| Compound | Space group | Case | Method | Remark | Result |
|---|---|---|---|---|---|
| O-precovered Ru(0001) (0.25 ML, hcp sites, 2×2) | - | surface Ru atom (bonded to O and 9 Ru, and to Ru of the adsorbate; 1.1 Å below the adsorbate-free surface's top heavy atom; one of 2 alike) beside intact adsorbed (benzene)(1,3-cyclohexadiene)ruthenium, coverage 0.99 per nm² | PBEsol ΔSCF on r2SCAN+rVV10 geometries | its lab check passed, but had no case like this; partly dissociated, with a bond stretched by over 18%; at best metastable, as a reacted form is lower | Ru 3d5/2 BE (vs. EF, one-point calibration to experiment) 280.06 eV; EB(Ru 3d5/2) − EB(substrate Ru 3d5/2) 0.07 eV |
| gaseous CoH(PF3)4 | - | 10 Pa in 100 Pa of N2 | unimolecular rate theory on ωB97M(2)//PBE0-D3(BJ) | the same calculation in ωB97M-V missed its lab check on main-group rates | log k upper limit (base 10, k in s⁻¹) for total one-step unimolecular decomposition at 300 °C -1.4; log k upper limit (base 10, k in s⁻¹) for total one-step unimolecular decomposition at 400 °C 1.8 |
| amorphous indium zinc oxide with an atomic In:Zn ratio of 1:2 | - | Zn atom (bonded to 4 O at 1.94 to 2.04 Å), defect-free, quenched sample 3 | r2SCAN with semicore states | such values missed their lab check; a learned potential made the glass | ⁶⁷Zn quadrupolar coupling constant C_Q 36.4 MHz |
| tungsten (W) | Pm-3n, cubic | vacancy-mediated migration of Y, on W's site, paired with a vacancy of W | PBEsol on r2SCAN geometries | the same calculation in r2SCAN missed its lab check on differences between solutes | diffusion activation energy at the equilibrium vacancy concentration 5.84 eV; Q at fixed vacancy concentration 2.08 eV |
| reaction SiO* → O* + Si* on Si-terminated Mo3Si(110) precovered with 17.7 Si per nm² | - | 1.35 nm² cell | harmonic transition-state theory on rev-vdW-DF2 | this method missed its lab check on clean surfaces' barriers; the barrier may be too high, as the path starts above the reactants' lowest state; the search may have missed a lower arrangement of the layer | log10 of the reaction probability per incident gas molecule at 300 °C 0.0 |
| (111)-oriented Si with 100% of its top-layer atoms carrying one OH apiece | - | etch step (*Si)3Si(OH) + H2O(g) + H2O(g) → (*Si)2Si(OH)2 + *SiH + H2O(g) (H2O breaking the Si-Si back bond, with a second H2O as the proton's relay), 1.15 nm² cell | rev-vdW-DF2//r2SCAN+rVV10 | not checked against measurements; a better way to the gas may need less | desorption energy of the gas-phase product 0.78 eV |
| GaP (F-43m) at a substitutional S doping level of 3.9×10²⁰ cm⁻³ (P-site dopant fraction x = 1.56%) | - | periodic array of neutral dopants, at the undoped r2SCAN lattice, no spin-orbit coupling | LAK on r2SCAN geometries | not checked against measurements | doping-induced valence band edge shift (aligned at the host cores) -0.031 eV; band-unfolding weight of the VBM state 98 %; sulfur character of the valence band edge 0.5 %; conduction-band shift ΔEc relative to the undoped crystal, aligned at the host cores -0.038 eV; unfolded weight at the conduction band edge Ec 91 %; S share of the CB edge 2.8 % |
| amorphous InGaZnO4 (cooled at 3 K/ps) | - | O atom (of a hydroxyl; neighbours Ga at 1.88 Å (which has 4 O), Zn at 2.09 Å (4 O), Zn at 2.39 Å (4 O); H at 0.974 Å; 0.97 Å from the defect) at interstitial H (charge +1; as a hydroxyl; nearest metals Zn at 2.6 Å, Ga at 2.6 Å, Zn at 2.7 Å, In at 2.8 Å and In at 3.2 Å), 1 eV broadening, energy scale calibrated to ZnO's measured peak | r2SCAN with a full core hole | such values missed their lab check; a learned potential made the glass; includes a lasting rearrangement of the glass | O K-edge absorption onset at a cross section of 0.25 Mb 533.89 eV; centroid energy of the O K-edge absorption spectrum between 528 and 548 eV 539.44 eV; oxygen K-edge absorption peak energy (1st of 2 peaks) 536.1 eV; absorption peak position E_peak at the O K edge (peak 2 of 2) 540.7 eV |
| freestanding (101)-oriented tetragonal HfO2 (P42/nmc) thin film with a thickness of 6 cation layers | - | indexed on a 3.6 × 3.6 × 5.2 Å cell, with 2 H2O taken up on each face, doped with 2 Al for Hf and 1 O vacancy per 45 Å² cell, dopants in the outermost cation layer at the face with the lower vacuum level before doping | one-shot HSE06 on r2SCAN+rVV10 orbitals and geometries | not checked against measurements; includes the doped film's leaving its phase; sensitive to the arrangement of H; the k-mesh can miss a band edge | ionisation energy at the face with the higher vacuum level before doping 7.72 eV; ionization energy of the face with the lower pre-doping vacuum level 5.75 eV; electron affinity at the face with the higher vacuum level before doping 2.96 eV; electron affinity of the surface that had the lower vacuum level before doping 0.98 eV; theoretical energy gap (counting any surface states) 4.8 eV |
| one Zn_N substitutional defect at 2.1 Å depth under the TiN(100) surface | - | - | r2SCAN+rVV10 on rescaled rev-vdW-DF2 geometries | the same calculation in rev-vdW-DF2 missed its lab check on pure metals | substitution energy of Zn for N, Zn from solid Zn, N returned to gaseous NH3 minus 3/2 H2 6.53 eV; segregation energy relative to the equivalent site 4.3 Å below the surface (negative if this site is favored) -0.19 eV |
| Si3N4 (amorphous, surface NH2: 4.3 nm⁻², surface NH: 4.3 nm⁻²) | - | band of the symmetric N-C stretch of CH3 bonded to N (mixed with the rock of CH3 bonded to N; the higher in wavenumber of 2 such; 2 modes per cell) at the reacting site after the step N-H* + Hf(NMe2)4 → N-Hf(NMe2)3* + HNMe2, 1.2 nm² cell | DFT-PBEsol | one small patch, and a learned potential made the glass; the product may have lower forms | average length of the stretching bonds 1.444 Å |
| amorphous InGaZnO_x (In/Ga/Zn molar ratio 4/1/1) | - | Zn atom (bonded to 5 O; to 6 O without the defect; 3.91 Å from the defect) at an O vacancy (charge +2; the missing O was bonded to 4 In; nearest metals In at 2.0 Å, In at 2.3 Å, In at 2.5 Å, In at 2.6 Å and In at 3.1 Å) | DFT-r2SCAN | not checked against measurements; a learned potential made the glass; includes a lasting rearrangement of the glass; without the cell's charged background, about 0.2 eV higher per unit of positive charge; with the core hole its sign may differ | ΔEB(Zn 1s, initial state) with respect to the pristine-film Zn average -0.16 eV; initial-state chemical shift of the Zn 1s XPS binding energy from the same atom's defect-free value 0.13 eV |
| the aqueous cleavage of the Si-O bond of Si(CH3)(OH)2-OSiH3 (a cluster model of a low-k organosilicate) by H3PO4 | - | 4 further explicit waters, etchant at 1 mol/L, associative path | PBE0-D3(BJ)/SMD//B3LYP-D4 | this method missed its lab check | reactant-complex free energy at 25 °C, referenced to the free reactants 12.6 kJ/mol; relative Gibbs energy of TS1 (Si-O formation, 25 °C, separated reactants taken as zero) 72.0 kJ/mol; ΔG(INT) vs. separated reactants (adduct, 25 °C) 66.4 kJ/mol; G(TS2) − G(separated reactants) for Si–O bond breaking with H transfer at 25 °C 71.5 kJ/mol; Gibbs free energy of the product complex relative to the separated reactants at 25 °C 15.5 kJ/mol |
| Ruddlesden-Popper phase Sr4Hf3O10 | - | (001) film at -2% biaxial strain, space group P21/c | HSE06 on r2SCAN+rVV10 geometries | not checked against measurements; the Ruddlesden-Popper cell can't hold tilts that may lower it | theoretical energy gap 5.9 eV |
| dicobalt silicide (Co2Si) | Pnma, orthorhombic | randomly located oxygen interstitial defects (O_i), 3.1 per 100 lattice sites, begun with parallel moments | r2SCAN on PBEsol geometries | any ferromagnetism of this host is weak, and may not be real; this functional tends to overestimate metals' moments | N(EF) 0.50 states/(eV atom) |
| W_5 on graphene | - | lowest flat-lying form | r2SCAN+rVV10 | the flat form isn't level | shortest W-W distance in the cluster 2.23 Å; nearest-neighbour distance to surface C 2.23 Å; qB(cluster) 1.95 e; net spin magnetisation of the cluster by Hirshfeld partitioning 1.2 Bohr magnetons; adhesion energy from a single-point free-cluster reference at the supported geometry (positive if bound) 2.96 eV |
| (W, N) co-doped rutile TiO2 with 1 W replacing Ti and 2 N replacing O in 16 formula units | - | lowest arrangement found, stress-free, space group Fmm2, the ideal rutile cell's axes a ≤ b | PBEsol on r2SCAN+rVV10 geometries | not checked against measurements | avg. O Born effective charge (BEC, aa component) -3.16 e; bb component of the Born effective charge tensor averaged over O sites -3.16 e; mean oxygen Born dynamical charge along c -3.79 e; avg. N Born effective charge (BEC, aa component) -3.28 e; bb component of the Born effective charge tensor averaged over N sites -3.28 e; mean nitrogen Born dynamical charge along c -3.48 e |
| breaking of the Ga-O bond in a cluster model of Ga2O3, Ga(OH)2(H2O)-OGa(OH)2(H2O), by aqueous H2O2 along a pathway that preserves the latter's O-O bond | - | 3 further explicit waters, etchant at 1 mol/L, a path on which the metal first binds the new group | r2SCAN-D4/SMD//B3LYP-D4 | this method missed its lab check; includes the metal's uptake of water; the metal may hold too few waters; forms with a further bridge, which can be much lower, were left out | Gibbs free energy of the first intermediate (bond intact, new non-water ligand on the metal) relative to the separated reactants at 25 °C -10.4 kJ/mol |
| bare GaP(110) | - | etch step SOCl2(g) → Cl (on 1 Ga) + SOCl (on 1 P) (SOCl2 breaking its S-Cl bond), 1.25 nm² cell | transition-state theory on HSE06-D3(BJ)//r2SCAN+rVV10 | not checked against measurements | log10(rate/s⁻¹) per free site, from the gas at 1 Torr and 600 °C 4.5; log10 of the rate constant (s⁻¹) from the adsorbed state at 25 °C 9.7; log10 of the rate constant (s⁻¹) from the adsorbed state at 250 °C 10.9; log10 of the rate constant (s⁻¹) from the adsorbed state at 600 °C 11.6 |
| amorphous In2O3 | - | O atom (bonded to 4 In; 3.96 Å from the defect) at an O vacancy (charge 0; the missing O was bonded to 4 In; nearest metals In at 1.7 Å, In at 2.0 Å, In at 2.3 Å, In at 2.7 Å and In at 3.4 Å) | DFT-r2SCAN | such values missed their lab check; a learned potential made the glass | ¹⁷O C_Q -2.61 MHz; quadrupole asymmetry parameter η 0.56 |
| InP | F-43m | ordered alloy with Cd on 1 of 8 In sites, neutral In7CdP8 cell of symmetry F-43m, in shear on (111) along [11-2], other stresses relaxed | DFT-r2SCAN | - | strain normal to the shear plane at 21% shear strain -0.8 %; strain normal to the shear plane at 24.5% shear strain -1.1 %; strain normal to the shear plane at 28% shear strain -1.4 %; strain normal to the shear plane at 31.5% shear strain -1.7 %; strain normal to the shear plane at 35% shear strain -2.1 %; strain normal to the shear plane at 38.5% shear strain -2.5 % |
| Ti2AlC | P6_3/mmc, hexagonal | vacancy-mediated migration of Rh, on Al's site, paired with a vacancy of Al | DFT-r2SCAN | this method missed its lab check | Q at fixed vacancy concentration 0.65 eV |
| MgZn7Se8 | F-43m | W on Zn's site, an ordered alloy, on the 4b site with 4 Se neighbours at a mean 2.47 Å | DD-RSH-CAM | spin-orbit coupling matters here, and is left out; less sure for a partly filled d or f shell | transition level ε(2+/1+) measured from the VBM 1.50 eV; transition level ε(2+/1+) measured down from the CBM 1.70 eV; transition level ε(1+/0) measured from the VBM 2.16 eV; transition level ε(1+/0) measured down from the CBM 1.04 eV; transition level ε(0/1-) measured from the VBM 3.07 eV; transition level ε(0/1-) measured down from the CBM 0.13 eV |
| elementary step MoBr4* + H* → MoBr3* + HBr* on β-Mo2N(001) with mixed Mo/N termination | - | - | RPBE//rev-vdW-DF2 | the program warned about an electronic state; close to its periodic image, so may depend on the cell's size; a much lower path may exist; the path's real top is probably higher; probably too high; only an estimate, as no saddle converged; a reactant or product has no intact minimum | reaction barrier referenced to the separately adsorbed reactants 2.79 eV |
| gas-phase dissociative electron attachment e⁻ + CrO2(OH)(OtBu) → CrO2(OH)⁻ + OtBu | - | - | B2GP-PLYP-D3(BJ)//ωB97X-D3(BJ) | not checked against measurements; the double hybrid and the other functionals disagree | 0 K thermochemical threshold energy 2.25 eV |
| diamond-cubic germanium | Fd-3m, cubic | vanadium in an interstitial position, at the measured lattice, charge +2, spin 3/2, about Td symmetry, nucleus: Ge with 4 Ge at 2.45 to 2.52 Å and 1 V at 2.86 Å, 2.86 Å from the atom with the most spin, mean of 6 alike | DD-PBE0 on HSE06 geometries | the isotropic part lacks core polarization | ⁷³Ge Fermi contact hyperfine interaction 0.06 MHz; uniaxial part (A∥ − A_iso)/2 of the Ge-73 hyperfine tensor -1.20 MHz |
| Al dangling bond (backed by three N) with added OH near the interface of Si3N4 on the polar faces of Al0.25Ga0.75N | - | 0.7 Å into the Al0.25Ga0.75N from interface 1, the metal face, (0001), of Al0.25Ga0.75N against Si3N4 | HISS | one site in one model; the site was built around H, so may be tight; a lower structure may be missing; its depth differs with its charge; not checked against measurements | EB vs. free OH radical, positive if bound, constant charge 0 5.59 eV; binding energy relative to the gas-phase OH radical (positive when bound), Fermi energy at the VBM of Al0.25Ga0.75N 1.89 eV; E_bind (gas-phase OH radical reference, >0 = bound), EF at midgap of Al0.25Ga0.75N 4.20 eV; binding energy (positive if bound) relative to a free OH radical, Fermi level at the CBM of Al0.25Ga0.75N 5.59 eV |
| amorphous indium gallium oxide with an atomic In:Ga ratio of 1:5 | - | Ga atom (bonded to 4 O; 3.40 Å from the defect) at an O vacancy holding one H (charge -1; as H on metal; the missing O was bonded to 1 In and 2 Ga; nearest metals Ga at 1.6 Å, In at 1.7 Å, Ga at 2.2 Å, Ga at 3.3 Å and In at 3.4 Å) | HSE06 on r2SCAN geometries | such values missed their lab check; a learned potential made the glass; metals trap two of the electrons, and in HSE06 such forms are almost never as stable as charge +1; includes a lasting rearrangement of the glass | ⁷¹Ga quadrupole coupling C_Q (eQV_zz/h) 13.9 MHz |
| amorphous InGaZnO_x (In/Ga/Zn molar ratio 1/1/4) | - | O atom (bonded to 1 Ga and 3 Zn; 3.09 Å from the defect) at an O vacancy holding two H (charge +2; as one H on metal and a hydroxyl; the missing O was bonded to 1 In, 1 Ga and 2 Zn; nearest metals Ga at 1.9 Å, Zn at 2.0 Å, In at 2.6 Å, Ga at 3.3 Å and Zn at 3.5 Å) | DFT-r2SCAN | not checked against measurements; a learned potential made the glass; the structure isn't a minimum in HSE06; without the cell's charged background, about 0.2 eV higher per unit of positive charge; with the core hole its sign may differ | ΔEB(O 1s, initial state) with respect to the pristine-film O average 0.73 eV; initial-state chemical shift of the O 1s XPS binding energy from the same atom's defect-free value 0.41 eV |
| amorphous indium zinc oxide with an atomic In:Zn ratio of 1:3 | - | O atom (of a hydroxyl; neighbours Zn at 2.07 Å (which has 5 O), Zn at 2.17 Å (4 O), In at 2.21 Å (5 O); H at 0.982 Å; 0.98 Å from the defect) at interstitial H (charge -1; as a hydroxyl; nearest metals In at 2.4 Å, In at 2.5 Å, Zn at 2.6 Å, Zn at 2.8 Å and In at 3.0 Å) | DFT-r2SCAN | such values missed their lab check; a learned potential made the glass; it may ionize in a larger cell; metals trap two of the electrons, and in HSE06 such forms are almost never as stable as charge +1 | ¹⁷O C_Q -5.97 MHz; quadrupole asymmetry parameter η 0.60 |
| GeSe (amorphous) | - | reaction Ge-Ge + HF → Ge-F + H-Ge of one molecule with one Ge-Ge bond, at one 2.5 Å bond picked for a low product, with the attacked Ge bonded to 3 Se and 1 Ge, and the leaving Ge to 4 Ge at angles of 82°, 107° and 112° to the bond | PBE0-D3(BJ) on r2SCAN+rVV10 geometries | barely checked against measurements; a learned potential made the glass; probably about 0.2 eV too low, to judge by coupled cluster on molecules | transition-state energy relative to the gas-phase molecule and pristine glass 1.40 eV; energy barrier relative to the most stable pre-reaction complex at the bond 1.25 eV |
| amorphous indium gallium oxide with an atomic In:Ga ratio of 1:2 | - | O atom (bonded to 1 In and 2 Ga; 3.09 Å from the defect) at an O vacancy (charge 0; the missing O was bonded to 1 In and 2 Ga; nearest metals Ga at 1.7 Å, In at 1.8 Å, Ga at 2.4 Å, Ga at 3.4 Å and Ga at 3.4 Å) | HSE06 on r2SCAN geometries | such values missed their lab check; a learned potential made the glass; it may ionize in a larger cell | ¹⁷O C_Q -4.44 MHz |